## Hf3Sb (space group P1, no. 1), Bi_Sb defect, on 1 of 8 sublattice sites
r²SCAN results
average DOS within approximately ±0.4 eV of the Fermi level: 0.614 states/eV per atom

## Zr4CuC2N (space group R-3m, no. 166), neutral V_Zr defect (3-fold site), simulation box of 32 atoms
PBEsol results
average DOS within approximately ±0.4 eV of the Fermi level: 0.486 states/eV per atom

## W3Rh5 (space group Amm2, no. 38), Nb_W defect (site 1 of 3), on 1 of 12 sublattice sites
HSE06 results
average DOS within approximately ±0.4 eV of the Fermi level: 0.570 states/eV per atom

## Pd9GaSn2 (space group I4mm, no. 107)
LDA results
average DOS within approximately ±0.4 eV of the Fermi level: 0.420 states/eV per atom

## BaRh2Zn2 (space group I4/mmm, no. 139), Cs_Ba defect, on 1 of 5 sublattice sites
optB88-vdW results
average DOS within approximately ±0.4 eV of the Fermi level: 0.583 states/eV per atom

## ZrNiSi2 (space group Cmcm, no. 63)
HSE06 results
average DOS within approximately ±0.4 eV of the Fermi level: 0.184 states/eV per atom

## antiperovskite Fe3PtN
LDA results
average DOS within approximately ±0.4 eV of the Fermi level: 0.931 states/eV per atom
near-EF spin polarization: -55.51 %
largest local spin magnetic moment μ_spin: 2.492 μB

## ScMnAsO (space group P4/nmm, no. 129), neutral V_O defect, simulation box of 32 atoms
r²SCAN results
average DOS within approximately ±0.4 eV of the Fermi level: 0.472 states/eV per atom
near-EF spin polarization: 2.30 %
largest local spin magnetic moment μ_spin: 3.644 μB

## WSn3S5Se3 (space group Cm), Bi substituting for S (site 1 of 3), 1 in 10
r²SCAN results
average DOS within approximately ±0.4 eV of the Fermi level: 0.224 states/eV per atom

## Ni6CoPt (space group P-6m2, no. 187)
r²SCAN results
average DOS within approximately ±0.4 eV of the Fermi level: 1.297 states/eV per atom
near-EF spin polarization: -76.44 %
Voigt–Reuss–Hill shear modulus: 54.47 GPa
Young's modulus (Voigt–Reuss–Hill average): 150.9 GPa
largest local spin magnetic moment μ_spin: 2.097 μB
ΔH_mix relative to Ni3Pt (P63/mmc) and Ni3Co (P63/mmc): 27.52 meV per atom

## ZrTi2C3 (space group I4/mmm, no. 139), N_C defect (next to 2 Ti and 4 Zr), on 1 of 15 sublattice sites
LDA results
average DOS within approximately ±0.4 eV of the Fermi level: 0.183 states/eV per atom

## Y5NiPb3 (space group P63/mcm, no. 193)
LDA results
average DOS within approximately ±0.4 eV of the Fermi level: 0.733 states/eV per atom

## Cu2GeS3 (space group Cm, no. 8)
r²SCAN results
average DOS within approximately ±0.4 eV of the Fermi level: 0.108 states/eV per atom

## CSi7 (space group P-4m2, no. 115), P_Si defect (site 2 of 4), on 1 of 28 sublattice sites
GFN1-xTB (tight binding) results
average DOS within approximately ±0.4 eV of the Fermi level: 0.126 states/eV per atom

## TiPdGe (space group P-62m), Pb substituting for Pd, 1 in 9
HSE12s results
average DOS within approximately ±0.4 eV of the Fermi level: 0.495 states/eV per atom

## Zr4SnC2Sb (space group Amm2)
PBEsol results
average DOS within approximately ±0.4 eV of the Fermi level: 0.427 states/eV per atom